First-principles data

gaseous MoF3Cl3, name: trichlorotrifluoromolybdenum / ωB97M-V without VV10//ωB97X-D3(BJ) / magnitude of the dipole moment: 0.92 D
Zr [P6₃/mmc, hexagonal], Sb substituting for Zr at the I2 intrinsic stacking fault on (0001) / RPBE on r²SCAN geometries (remark: not checked against measurements) / ΔE_seg (site adjacent to the fault plane, nearest position, negative = segregation favored): -0.385 eV
polar orthorhombic (Pca21) HfO₂ with Ti on 6.25% of the cation sites, (001) film at -1% biaxial strain, one quasi-random Hf30Ti2O64 cell / r²SCAN+rVV10 / ECN of Ti: 6.3 / average bond distance of Ti to its bonded neighbors: 2.024 Å / ECN of Hf: 6.8 / average bond distance of Hf to its bonded neighbors: 2.121 Å / ECN of O: 3.4 / average bond distance of O to its bonded neighbors: 2.112 Å
LaOs₂Si₂ [I4/mmm, tetragonal] / r²SCAN with spin–orbit coupling (remark: not checked against measurements) / (ρ₀λ)_a, constant mean free path: 22.3 ×10⁻¹⁶ Ω m² / ρ₀λ product along c (constant mean free path approximation): 10.5 ×10⁻¹⁶ Ω m² / ρλ averaged over directions at constant λ: 16.3 ×10⁻¹⁶ Ω m²
zinc blende GeSi, Fe at the Ge position, ordered model, charge -1, 1 unpaired electron, no free-carrier scattering, 1e20 defects/cm³ / HSE06 (partly with r²SCAN force constants) + T-matrix and Boltzmann transport (remark: the same calculation in r2SCAN missed its lab check on dopants that give free carriers; leaves out scattering by the defect's spin or reorientation; rough, as its electronic state depends on the k-points; the real, disordered material conducts heat much less well) / average rate of phonon scattering by defects at 0.5 THz from bond-stiffness changes alone: 0.79 ns⁻¹ / average rate of phonon scattering by defects at 1 THz from bond-stiffness changes alone: 40 ns⁻¹ / average rate of phonon scattering by defects at 1.5 THz from bond-stiffness changes alone: 460 ns⁻¹ / average rate of phonon scattering by defects at 2 THz from bond-stiffness changes alone: 78 ns⁻¹ / average rate of phonon scattering by defects at 3 THz from bond-stiffness changes alone: 72 ns⁻¹ / average rate of phonon scattering by defects at 4 THz from bond-stiffness changes alone: 65 ns⁻¹
gas-phase reaction SiH3(CH2Ph) → SiH3 + CH2Ph / CCSD(T)//PBE0-D3(BJ) / enthalpy of bond dissociation at 298 K: 312.0 kJ mol⁻¹
fluorine–rubidium neutral-atom pair in isolation, lowest electronic state found, classical scattering by the repulsive part of the potential, by centre-of-mass energy / scalar-relativistic PBE0 (remark: not checked against measurements) / MTCS at 100 eV: 2.75 Å² / MTCS at 300 eV: 1.66 Å² / MTCS at 1000 eV: 0.811 Å² / MTCS at 3000 eV: 0.363 Å²
baddeleyite-type HfO₂, Mn at the Hf position, charge +2, spin 5/2, about C1 symmetry / PBEsol on HSE06 geometries / total net spin on hafnium atoms: -0.03 electrons / total net spin on manganese atoms: 2.72 electrons / total net spin on oxygen atoms: 2.31 electrons
amorphous SiO2 with 4.1 OH per nm², full inhibitor layer of acetic acid (bound by AcOH + OH* → C2H3O2* + H2O), 1.45 nm² cell, 3.4 molecules per nm² / r²SCAN+rVV10 (remark: this method missed its lab check on layers' densities and losses; one patch of a glass that a learned potential made; the slab has a lower form) / average reaction energy per molecule: 0.09 eV / energy change on re-adsorption of the most loosely bound inhibitor molecule: 0.11 eV
gaseous RhF2(OH)⁺, doublet, cation of: difluoro(hydroxo)rhodium / B2GP-PLYP-D3(BJ)//ωB97X-D3(BJ) (remark: a ground state's spin is unsure) / ΔE_el(doublet → quartet): 0.66 eV
amorphous InGaZnO4 of low density (5.24 g/cm³), In atom (bonded to 4 O; 3.14 Å from the defect) at an O vacancy holding one H (charge -1; as H on metal; the missing O was bonded to 2 Ga and 1 Zn; nearest metals Ga at 1.4 Å, Ga at 1.4 Å, Zn at 1.9 Å, Ga at 3.8 Å and In at 3.8 Å) / r²SCAN (remark: such values missed their lab check, which had only other elements; a learned potential made the glass; metals trap two of the electrons, and in HSE06 such forms are almost never as stable as charge +1) / C_Q (e²qQ/h) of ¹¹⁵In: 227 MHz / quadrupole asymmetry parameter η: 0.50
step from cyclo[C(CH₂)CHCHCHCHCH]* and O* (initial state) to cyclo[C(CH)CHCHCHCHCH]* and OH* (final state) on the Mo(110) facet / optB88-vdW//rev-vdW-DF2 (remark: the same calculation in rev-vdW-DF2 missed its lab check) / E_act vs. separately adsorbed reactants: 1.57 eV